DFT results

crystal  case  method  remark  log10 of the site-normalized net reaction rate in s⁻¹ at 150 °C, with competing channels neglected  log10 of the site-normalized net reaction rate in s⁻¹ at 250 °C, with competing channels neglected  log10 of the site-normalized net reaction rate in s⁻¹ at 350 °C, with competing channels neglected
a-SiO₂ slab with 4.1 surface OH per nm²  reaction O-[C3H9Si]* + Ta(NtBu)(NMe2)3 → O-Ta(NtBu)(NMe2)2* + [C3H9Si]NMe2 (Ta(NtBu)(NMe2)3 = (tert-butylimido)tris(dimethylamido)tantalum) at a full inhibitor layer of (dimethylamino)trimethylsilane (bound by SiMe3(NMe2) + H* → SiC3H9* + C2H7N; 2.8 per nm²), less one molecule per cell,, 1.45 nm² cell, gas at 10 Pa  transition-state theory on HSE06-D3(BJ)//r²SCAN+rVV10  not checked against measurements; from a constrained structure, not a true saddle; one patch of a glass that a learned potential made; the slab has a lower form; the true top may be higher; with estimated vibrations  -16.2  -13.9  -12.2
clean Ru(101̄0) surface  reaction Hf(NMe2)4 → C8H23HfN4* + H* (by C-H scission; Hf(NMe2)4 = tetrakis(dimethylamido)hafnium) at a full inhibitor layer of (dimethylamino)trimethylsilane (bound by SiMe3(NMe2) → SiC5H14N* + ½ H2; 2.2 per nm²), 0.92 nm² cell, gas at 10 Pa  transition-state theory on optB88-vdW//r²SCAN+rVV10  not checked against measurements; assumes that the H is carried off; crowded by its periodic images; its electronic state is in doubt; r2SCAN+rVV10's magnetism here may be an artefact; with estimated vibrations  -1.6  -2.2  -3.0
a-HfO₂ slab with 6.7 surface OH per nm²  reaction O-H* + Hf(NMe2)4 → O-Hf(NMe2)3* + HNMe2 (Hf(NMe2)4 = tetrakis(dimethylamido)hafnium) at a full inhibitor layer of (3-aminopropyl)triethoxysilane (bound by APTES + H* → SiC7H18NO2* + C2H6O; 1.7 per nm²), 1.19 nm² cell, gas at 10 Pa  transition-state theory on r²SCAN+rVV10  not checked against measurements; from a constrained structure, not a true saddle; one patch of a glass that a learned potential made; the separated products may be too high; the true top may be higher; with estimated vibrations  -14.0  -12.4  -11.2
clean TiN(100)  reaction Co(CO)3(NO) → O* + C3CoNO3* at a full inhibitor layer of butanethiol (bound by BuSH → C4H9S* + ½ H2; 5.6 per nm²), 1.78 nm² cell, gas at 10 Pa  transition-state theory on r²SCAN+rVV10  not checked against measurements; a higher saddle may lie on the way; an unconfirmed saddle; its electronic state is in doubt; the inhibitors move aside, over an unknown barrier; the reference layer relaxed to a lower form; with estimated vibrations  -26.4  -21.8  -18.8
bare Cu(111)  reaction [C4H2S]H* + RuO4 → [C4H2S]ORuO2(OH)* at a full inhibitor layer of thiophene (bound by thiophene → C4H3S* + ½ H2; 4.7 per nm²), 1.48 nm² cell, gas at 10 Pa  transition-state theory on r²SCAN+rVV10  not checked against measurements; the adsorbed precursor is ionized, so this holds only at about one per cell; with estimated vibrations  3.3  2.8  2.4
bare W(110)  reaction [C4H11O3Si]H* + Hf(NMe2)4 → [C4H11O3Si]Hf(NMe2)3* + HNMe2 (Hf(NMe2)4 = tetrakis(dimethylamido)hafnium) at a full inhibitor layer of butyltrihydroxysilane (bound by Si(nBu)(OH)3 → SiC4H11O3* + ½ H2; 5.4 per nm²), 1.48 nm² cell, gas at 10 Pa  transition-state theory on r²SCAN+rVV10  not checked against measurements; from a constrained structure, not a true saddle; the final products' energy is unknown; with estimated vibrations  -44.4  -37.2  -32.3
molybdenum (110) surface with an ordered (2×1) oxygen adlayer in three-fold hollows at half-monolayer coverage  reaction Hf(NMe2)4 → C8H23HfN4* + H* (by C-H scission, on the surface's metal atoms; Hf(NMe2)4 = tetrakis(dimethylamido)hafnium) at a full inhibitor layer of aniline (bound by aniline → C6H6N* + ½ H2; 3.9 per nm²), less one molecule per cell,, 1.82 nm² cell, gas at 10 Pa  transition-state theory on optB88-vdW//r²SCAN+rVV10  not checked against measurements; assumes that the H is carried off; with estimated vibrations  -2.1  -3.2  -3.8